DFT results

Na4LiF5 (R-3m, no. 166) (uniaxially strained by +1% along [0001]) was studied in DFT (PBEsol), where its energy relative to the unstrained cell equals 0.270 meV/atom and its uniaxial stress, positive in tension equals 0.804 GPa. Ni2AuIn3 (Cmmm, no. 65) (+2% strain along [010], no Poisson relaxation) was studied in PET-OMat-S (machine-learned potential), where its energy relative to the unstrained cell equals 3.405 meV/atom and its uniaxial stress, positive in tension equals 2.764 GPa. Within rev-vdW-DF2, SnGe3Te4 (Pm, no. 6) ((001) plane strained biaxially by +3%, remaining dimensions unchanged) is found to have an energy relative to the unstrained cell of 11.68 meV/atom and a mean in-plane stress, positive in tension of 2.072 GPa. Within GFN1-xTB (tight binding), B7N4P3 (R3m) (+1.5% biaxial strain in the (0001) plane) is found to have an energy relative to the unstrained cell of 6.130 meV/atom and a mean in-plane stress, positive in tension of 7.494 GPa. Within DFT (PBE), Sn3GeO8 (Immm) (-0.75% uniaxial strain along [010]) is found to have an energy relative to the unstrained cell of 0.726 meV/atom and a uniaxial stress, positive in tension of -2.345 GPa. rutile titanium dioxide (P42/mnm, no. 136) ((001) plane strained biaxially by +3%, remaining dimensions unchanged) was studied in PET-MAD-S 1.6 (machine-learned potential), where its energy relative to the unstrained cell equals 23.55 meV/atom and its mean in-plane stress, positive in tension equals 11.08 GPa. Within PET-OMat-S (machine-learned potential), FeCo2Ni (C2/m, no. 12) (uniaxially strained by -1.5% along [010]) is found to have an energy relative to the unstrained cell of 1.753 meV/atom and a uniaxial stress, positive in tension of -3.491 GPa. Within PET-OMAD-S (machine-learned potential), GeSi5C2 (Pmm2, no. 25) (+0.5% biaxial strain parallel to (001)) is found to have an energy relative to the unstrained cell of 0.430 meV/atom and a mean in-plane stress, positive in tension of 0.903 GPa.